First-principles data

r2SCAN meta-GGA gives Hg2Zn2S3Te (space group P3m1) a heat of formation of -0.46 eV/atom. SG4 predicts that tetragonal Pd3Nb2Ta (space group P4/mmm) has a heat of formation of -0.32 eV/atom. DFT (PBEsol) predicts that orthorhombic Ga2MgPdLa (space group F222) (remark: doubtful: it relaxed to a cell whose proportions differ from the given one's by over 8%) has a heat of formation of -0.61 eV/atom. PBEsol+D3(BJ) gives Cd2ZnSSe2 (space group P3m1) a heat of formation of -0.55 eV/atom. r2SCAN meta-GGA predicts that tetragonal iron diphosphide (space group I4/mcm) has a heat of formation of 0.10 eV/atom. When FeP2 (Pnnm) is measured, the formation enthalpy is -221 kJ/mol (298 K, relative to white phosphorus). DFT-LDA gives monoclinic barium antimonate (space group C2/m) a heat of formation of -2.13 eV/atom. HSE06 hybrid DFT gives orthorhombic B5PAs2Sb2 (space group Imm2) a heat of formation of 0.07 eV/atom. BEEF-vdW gives monoclinic AlZnCu4 (space group C2/m) a heat of formation of -0.12 eV/atom. MACE-MPA-0 (machine-learned potential) predicts that hexagonal BaHOBr (space group P63mc) has a heat of formation of -2.17 eV/atom. r2SCAN+D3(BJ) predicts that AgNCO (space group P21/m) has a heat of formation of -0.31 eV/atom. Experiment gives AgNCO (P21/m) a formation enthalpy of -88.3 kJ/mol (298.15 K). r2SCAN+rVV10 gives tetragonal SnCu2Au2Sb (space group I4mm) a heat of formation of -0.03 eV/atom. PBEsol+D3(BJ) predicts that monoclinic B4N3P (space group Pm) (remark: doubtful: it includes the strain energy of another functional's geometry) has a heat of formation of -0.70 eV/atom. r2SCAN meta-GGA predicts that monoclinic ZrAg2RbKTe4 (space group P2) has a heat of formation of -0.91 eV/atom. DFT (PBEsol) predicts that tetragonal Li4OCl2 (space group I4/mmm) has a heat of formation of -1.88 eV/atom. WC predicts that tetragonal CuSc2La (space group P4mm) has a heat of formation of -0.01 eV/atom. PBEsol+D3(BJ) predicts that trigonal Al2InNAs2 (space group P3m1) has a heat of formation of -0.26 eV/atom. HSE06 hybrid DFT gives Rb2SnCd2Te4 (space group C2/m) a heat of formation of -0.74 eV/atom. vdW-DF2 predicts that tetragonal YIn2Si2 (space group I4/mmm) (remark: doubtful: it includes the strain energy of another functional's geometry) has a heat of formation of 0.22 eV/atom. PET-OMAD-S (machine-learned potential) predicts that hexagonal Ga2InP3 (space group P63mc) has a heat of formation of -0.30 eV/atom. DFT-LDA predicts that cubic Hf3P4 (space group I-43d) (remark: doubtful: it includes the strain energy of another functional's geometry) has a heat of formation of -1.10 eV/atom. optB88-vdW predicts that orthorhombic AuBaAs2 (space group Cmcm) has a heat of formation of -0.69 eV/atom. DFT (PBEsol) predicts that LiLa2NbO6 (space group R3) has a heat of formation of -3.10 eV/atom. PET-OMat-S (machine-learned potential) gives hexagonal TlKS2 (space group P-6m2) a heat of formation of -0.60 eV/atom. mBEEF predicts that rhombohedral Sn2AsPS6 (space group R3) (remark: doubtful: it includes the strain energy of another functional's geometry) has a heat of formation of -0.23 eV/atom. r2SCAN meta-GGA gives tetragonal SnPd5Y (space group P4/mmm) a heat of formation of -0.72 eV/atom. SevenNet-0+D3(BJ) (machine-learned potential) predicts that monoclinic CdAsO2Cl (space group P21/m) has a heat of formation of -1.25 eV/atom. DFT-LDA gives Rb2LiLuF6 (space group Fm-3m) a heat of formation of -3.52 eV/atom. WC predicts that cubic RuCr2 (space group Fd-3m) (remark: doubtful: it includes the strain energy of another functional's geometry) has a heat of formation of 0.05 eV/atom. revTPSS predicts that trigonal Zn2Au2LuMg (space group P-3m1) has a heat of formation of -0.53 eV/atom. DFT-LDA gives cubic Sc3Si (space group Pm-3m) a heat of formation of -0.44 eV/atom. HSE06 hybrid DFT gives Sr2AuP (space group R-3m) a heat of formation of -0.93 eV/atom. vdW-DF2 gives tetragonal AlInLi2S4 (space group I-4) a heat of formation of -1.43 eV/atom.